DFT results

Task: estimate the TASK result for YCuS$_{2}$ (P3m1).
Answer: calculated band gap 2.1 eV